[r2SCAN+U] effenbergerite (CuBaSi4O10): calculated VBM–CBM gap = 2.96 eV
[r2SCAN+U] CrZnAs2O7 [P2_1/c]: largest sphere-integrated spin magnetisation = 3.08 μB, average spin splitting in the highest 1 eV of occupied states = 0.003 eV, mean spin splitting ⟨ΔEs⟩ of the empty bands (lowest 1 eV) = 0.029 eV, energy difference E_non-AM − EAM between the most stable non-altermagnetic and altermagnetic orders = -0.1 meV per magnetic atom
[r2SCAN+U] VAl2ZnO6 [C2/c]: average vanadium spin moment with its induced spin polarisation included = 1 μB
[r2SCAN] PtPd3B [Immm]: formation energy from the elements = -0.24 eV per atom
[r2SCAN+rVV10] NbLiRb2Se4 [Fddd]: Rb 4p electron count per atom (filled states) = 6.0, centroid of the occupied Rb 4p PDOS (E_VBM = 0) = -10.65 eV, Nb 4d electron count per atom (filled states) = 4.0, Se 4p electron count per atom (filled states) = 4.7, centroid of the occupied Se 4p PDOS (E_VBM = 0) = -1.71 eV
[r2SCAN] Zn2Ag3F8 [C2/m]: Nv at 300 K = 3.2e+20 cm⁻³, energy separation to the next valence band of the same spin = 0.00 eV, ΔE to VB top of opposite spin = 0.04 eV
[r2SCAN] MnCrYSi2 [I-4m2]: yttrium site moment = -0.04 μB, chromium site moment = -2.78 μB, manganese site moment = 3.35 μB
[r2SCAN+U] Cr4Mn5O12 [P-1]: dNN(Mn–O) = 1.91 Å, dNN(Cr–O) = 1.98 Å
[r2SCAN+U+rVV10] MnBaO2I [Cmcm]: CBM effective mass = 2.60 m_0
[r2SCAN+rVV10] SnTiS3 [P2_1/m]: Ti 3d partial density of states at the Fermi level per eV per Ti atom = 0.67, Sn 5s partial density of states at the Fermi level per eV per Sn atom = 0.030, Sn 5p partial density of states at the Fermi level per eV per Sn atom = 0.029, S 3p partial density of states at the Fermi level per eV per S atom = 0.056
[r2SCAN] NbPt4Zn3 [P4/mmm]: principal component of the electric field gradient at the niobium site = -0.54 ×10²¹ V/m², asymmetry parameter of the electric field gradient at Nb = 0.00, Nb NQCC (absolute value) = 4.17 MHz, max. NQR freq. (Nb) = 0.696 MHz
[r2SCAN] La2Mn2C3 [C2/m]: magnetic moment = 0.00 μB/atom
[r2SCAN+rVV10] Ca2MnSe3 [Cmcm] (remark: elastically unstable): elastic constant C11 = 98.4 GPa, elastic constant C12 = 29.9 GPa, elastic constant C13 = 18.7 GPa, elastic constant C22 = 72.6 GPa, elastic constant C23 = 17.5 GPa, elastic constant C33 = 49.8 GPa
[r2SCAN+U] Cs2AgCeI6 [Fm-3m]: max. NQR freq. (I) = 90.6 MHz
[r2SCAN] AuLa2O4 [Cmce]: O 2p electron count per atom (filled states) = 4.8, normalized first moment of the occupied O 2p projected density of states about EF = -3.11 eV
[r2SCAN] Ag3CuCa2 [Fmmm]: formation energy from the elements = -0.19 eV per atom
[r2SCAN+U+rVV10] Mn2NaRb3Cl8 [P-3m1]: CBM effective mass = 0.59 m_0
[r2SCAN] CaCu3P4O14 [P2_1/c]: magnetic moment = 0.00 μB/atom
[r2SCAN+rVV10] NH4CuWSe4 [P1]: principal component of the electric field gradient at the nitrogen site = -0.36 ×10²¹ V/m², asymmetry parameter of the electric field gradient at N = 0.86, N NQCC (absolute value) = 0.179 MHz, max. NQR freq. (N) = 0.173 MHz, principal component of the electric field gradient at the copper site = -1.32 ×10²¹ V/m², asymmetry parameter of the electric field gradient at Cu = 0.34
[r2SCAN] Mn12Lu2P7 [P-6]: Lu 5d electron count per atom (filled states) = 2.5, Lu 4f electron count per atom (filled states) = 14, normalized first moment of the occupied Lu 4f projected density of states about EF = -4.94 eV, Mn 3d electron count per atom (filled states) = 5.8, normalized first moment of the occupied Mn 3d projected density of states about EF = -2.72 eV, P 3p electron count per atom (filled states) = 4.0
[r2SCAN] SnGeO4 [I4_1md]: electron effective mass in the ab plane = 0.26 m_0, electron effective mass along c = 0.21 m_0
[r2SCAN] Al4TiSc3 [P4/mmm]: formation energy from the elements = -0.43 eV per atom
[r2SCAN+rVV10] Mg2AuInSe4 [I-42m]: n-type DOS effective mass = 0.13 m_0, effective density of states for electrons at T = 300 K = 1.2e+18 cm⁻³, energy difference between the first and second conduction bands = 1.94 eV, hole mass = 1.0 m_0, hole density-of-states effective mass = 2.7 m_0, Nv at 300 K = 1.1e+20 cm⁻³
[r2SCAN] CrTiVSe4 [Cm]: average chromium spin moment with its induced spin polarisation included = 3 μB, average titanium spin moment with its induced spin polarisation included = 1 μB, average vanadium spin moment with its induced spin polarisation included = 3 μB
[r2SCAN] Ti4PN2 [Cmcm]: volume per atom = 11.8 Å^3/atom
[r2SCAN+U] CaFeSn2O6 [P42/nmc]: mean Bader basin volume V_Bader of Ca = 11.3 Å³, mean Bader basin volume V_Bader of Fe = 10.9 Å³, mean Bader basin volume V_Bader of Sn = 9.7 Å³, mean Bader basin volume V_Bader of O = 12.8 Å³
[r2SCAN] Ga2ZnMg9 [P4/mmm]: bulk elastic modulus = 47 GPa
[r2SCAN+rVV10 shifted to the HSE06 gap] Pb3BaS4 [Cmmm]: n(0) = 3.13, ion-clamped dielectric constant = 9.80, n at 589 nm = 3.75, Δn (long-wavelength limit) = 0.020, birefringence Δn at 589 nm = 0.084, absorption threshold for vertical transitions at α = 1 μm⁻¹ = 1.59 eV
[r2SCAN] PbAl3Ga2Ba5 [P-6m2]: Im ε_inter at ħω = 3 eV = 16, Im ε_inter at ħω = 5 eV = 4.4
[r2SCAN+rVV10] C11H16N2O4S [P2_1]: Bader partial charge averaged over C sites = 0.49 e, Bader partial charge averaged over H sites = 0.13 e, Bader partial charge averaged over O sites = -1.22 e, Bader partial charge averaged over N sites = -1.35 e, Bader partial charge averaged over S sites = 0.00 e
[r2SCAN + SOC] TlNa3F6 [R-3]: valence-band spin-splitting energy = 0.00 meV, valence-band spin-splitting coefficient α = 0.00 eV Å, magnitude of the conduction-band spin splitting = 0.00 meV, k-linear conduction-band spin-splitting coefficient = 0.00 eV Å
[r2SCAN] Co2CrGa [Fm-3m]: bulk elastic modulus = 217 GPa